S4Te2Zr3 [No. 164] by r2SCAN+rVV10 -> shear modulus 22 GPa, Young's modulus 55 GPa
Na5YO4 [Immm] by r2SCAN+rVV10 -> shear modulus 40 GPa, Young's modulus 99 GPa
SeTe3Zn4 [No. 215] by r2SCAN -> shear modulus 26 GPa, Young's modulus 68 GPa
Ba2NiZn [No. 160] by r2SCAN+rVV10 -> shear modulus 6 GPa, Young's modulus 17 GPa
SrCaAg [C2/m] by r2SCAN -> shear modulus 10 GPa, Young's modulus 26 GPa
B2Pt13 [No. 2] by r2SCAN -> shear modulus 61 GPa, Young's modulus 170 GPa
Cd2FeO6Sb [No. 146] by r2SCAN+U -> shear modulus 51 GPa, Young's modulus 139 GPa
BNb2S MAX phase by r2SCAN+D4 -> shear modulus 127 GPa, Young's modulus 314 GPa
Be3Co4V [No. 229] by r2SCAN -> shear modulus 131 GPa, Young's modulus 329 GPa
CuLaOSe [No. 129] by r2SCAN -> shear modulus 33 GPa, Young's modulus 88 GPa
HfNa2O7Si2 [No. 2] by r2SCAN+rVV10 -> shear modulus 50 GPa, Young's modulus 123 GPa
AsTe2Y3 [No. 139] by r2SCAN+rVV10 -> shear modulus 40 GPa, Young's modulus 100 GPa
B6Ba2O13Zn2 [No. 2] by r2SCAN+rVV10 -> shear modulus 29 GPa, Young's modulus 77 GPa
BiIn3Te2 [No. 139] by r2SCAN+rVV10 -> shear modulus 24 GPa, Young's modulus 62 GPa
Bi4InPd15 [No. 123] by r2SCAN -> shear modulus 35 GPa, Young's modulus 98 GPa
AgNi2Zr2 [No. 127] by r2SCAN -> shear modulus 54 GPa, Young's modulus 145 GPa
Ir5RhV2 [No. 123] by r2SCAN -> shear modulus 223 GPa, Young's modulus 549 GPa
As16In15Zr [No. 121] by r2SCAN+rVV10 -> shear modulus 21 GPa, Young's modulus 56 GPa
CaPdF4 [I4/mcm] by r2SCAN+rVV10 -> shear modulus 35 GPa, Young's modulus 94 GPa
Cu5InLa [No. 58] by r2SCAN -> shear modulus 38 GPa, Young's modulus 102 GPa
AsO4Sb [No. 11] by r2SCAN+rVV10 -> shear modulus 22 GPa, Young's modulus 55 GPa
antiperovskite AlCe3N [No. 221] by r2SCAN -> shear modulus 47 GPa, Young's modulus 113 GPa
AlBaH6Na [No. 14] by r2SCAN -> shear modulus 18 GPa, Young's modulus 45 GPa
HgGeSe [Imm2] by r2SCAN+rVV10 -> shear modulus 12 GPa, Young's modulus 34 GPa